r²SCAN predicts that InGaN2 in Pmc21 has an energy separation between the two highest valence bands of 0.03 eV.
r²SCAN+rVV10 gives Nb<sub>2</sub>OF<sub>8</sub> in P2/c an energy separation between the two highest valence bands of 0.00 eV.
r²SCAN+rVV10 predicts that calcium hydride iodide in P4/nmm has an energy separation between the two highest valence bands of 0.33 eV.
r²SCAN+rVV10 gives C<sub>17</sub>H<sub>40</sub>N<sub>8</sub>O<sub>10</sub> in C2 an energy separation between the two highest valence bands of 0.01 eV.
r²SCAN predicts that BaTeO3 in Pnma has an energy separation between the two highest valence bands of 0.00 eV.
r²SCAN+rVV10 predicts that Rb<sub>3</sub>AgHg<sub>2</sub>Cl<sub>8</sub> in P-3m1 has an energy separation between the two highest valence bands of 0.00 eV.
r²SCAN predicts that Ba<sub>2</sub>SrCrN<sub>4</sub> in Pmmn has an energy separation between the two highest valence bands of 0.11 eV.
r²SCAN+rVV10 predicts that CaSn<sub>2</sub>GeTe<sub>4</sub> in P2/m has an energy separation between the two highest valence bands of 1.19 eV.
r²SCAN gives Ba<sub>9</sub>Ca<sub>3</sub>Mo<sub>4</sub>N<sub>16</sub> in P2<sub>1</sub> an energy separation between the two highest valence bands of 0.00 eV.
r²SCAN+rVV10 gives Ca<sub>5</sub>Sb<sub>2</sub>As<sub>2</sub> in Cmce an energy separation between the two highest valence bands of 0.28 eV.
r²SCAN+rVV10 predicts that RbTlS in Pnma has an energy separation between the two highest valence bands of 0.00 eV.
r²SCAN predicts that alpha-zinc metaphosphate has an energy separation between the two highest valence bands of 0.00 eV.
r²SCAN+rVV10 gives Tl<sub>3</sub>HoEr<sub>2</sub>Te<sub>6</sub> in C2/m an energy separation between the two highest valence bands of 0.91 eV.
r²SCAN predicts that TlI-type AgCl in Cmcm has an energy separation between the two highest valence bands of 0.03 eV.
r²SCAN predicts that Ba<sub>2</sub>GeS<sub>3</sub>F<sub>2</sub> in Pnma has an energy separation between the two highest valence bands of 0.00 eV.
r²SCAN+rVV10 gives C<sub>18</sub>H<sub>36</sub>B<sub>20</sub>Cu<sub>2</sub> in P-1 an energy separation between the two highest valence bands of 0.06 eV.
r²SCAN+rVV10 predicts that C13H11Br2NO in P-1 has an energy separation between the two highest valence bands of 0.06 eV.
r²SCAN+rVV10 predicts that Cs<sub>2</sub>CeSc<sub>2</sub>S<sub>6</sub> in C2/m has an energy separation between the two highest valence bands of 0.00 eV.
r²SCAN predicts that lead(II) selenate in I4<sub>1</sub>/a has an energy separation between the two highest valence bands of 0.16 eV.
r²SCAN+rVV10 gives LiTlAgBr3 in P21/m an energy separation between the two highest valence bands of 0.00 eV.
r²SCAN+rVV10 predicts that NaSnN in P6<sub>3</sub>mc has an energy separation between the two highest valence bands of 0.28 eV.
r²SCAN gives LaInS<sub>3</sub> in Pnma an energy separation between the two highest valence bands of 0.00 eV.
r²SCAN predicts that RbLuO2 in R-3m has an energy separation between the two highest valence bands of 0.00 eV.
r²SCAN+rVV10 gives C10H10F6O in P-1 an energy separation between the two highest valence bands of 0.11 eV.
r²SCAN+rVV10 predicts that Cs4Pm3YS8 in R-3m has an energy separation between the two highest valence bands of 0.00 eV.
r²SCAN+rVV10 gives C8H15NO2 in P-1 an energy separation between the two highest valence bands of 0.00 eV.
r²SCAN+rVV10 predicts that Ca<sub>6</sub>PoSe<sub>5</sub> in C2/m has an energy separation between the two highest valence bands of 0.00 eV.
r²SCAN+rVV10 predicts that Rb2SrCaAs2 in P-4m2 has an energy separation between the two highest valence bands of 0.00 eV.
r²SCAN+rVV10 gives Na<sub>2</sub>BiInBr<sub>6</sub> in R3 an energy separation between the two highest valence bands of 1.26 eV.
r²SCAN gives Tl<sub>5</sub>BiF<sub>8</sub> in R-3m an energy separation between the two highest valence bands of 0.28 eV.
r²SCAN+rVV10 predicts that Na<sub>2</sub>TbInCl<sub>6</sub> in R3 has an energy separation between the two highest valence bands of 1.60 eV.
r²SCAN gives Li<sub>2</sub>PbHgF<sub>8</sub> in C2/m an energy separation between the two highest valence bands of 0.98 eV.